| formula | space group | case | functional | remark | result |
|---|---|---|---|---|---|
| Ti | Cmmm | Hf substituting for Ti (14-fold site), under +3% of biaxial strain in the (10-10) plane, 4.17% Hf | DFT-PBE | - | average DOS within approximately ±0.4 eV of the Fermi level 1.205 states/eV per atom |
| CoNiAl3 | R3m | - | PW91 | - | average DOS within approximately ±0.4 eV of the Fermi level 0.825 states/eV per atom; DOS spin polarization near EF -39.84 %; largest single-site spin moment (m_max) 1.182 Bohr magnetons |
| orthorhombic AgCuPtZn | Pmm2, No. 25 | Vac_{Zn}^{0}, supercell size: 32 atoms | DFT-r2SCAN | - | average DOS within approximately ±0.4 eV of the Fermi level 0.321 states/eV per atom |
| inverse perovskite CInTi3 | - | Ta_{Ti}, doped with 8.33% tantalum | DFT-PBEsol | - | average DOS within approximately ±0.4 eV of the Fermi level 0.720 states/eV per atom |
| tetragonal indium monophosphide | P4/nmm, No. 129 | - | DFT-PBEsol | doubtful | average DOS within approximately ±0.4 eV of the Fermi level 0.271 states/eV per atom |
| CNb2P MAX phase | - | - | rev-vdW-DF2 | - | average DOS within approximately ±0.4 eV of the Fermi level 0.343 states/eV per atom |
| tetragonal In2SeTe | P4/mmm, No. 123 | Vac_{Te}^{0}, supercell size: 32 atoms | DFT-r2SCAN | - | average DOS within approximately ±0.4 eV of the Fermi level 0.329 states/eV per atom |
| tetragonal Al4CuRu | P4/mmm, No. 123 | Ru_{Al}^{0}, supercell size: 24 atoms | DFT-PBEsol | - | average DOS within approximately ±0.4 eV of the Fermi level 0.406 states/eV per atom |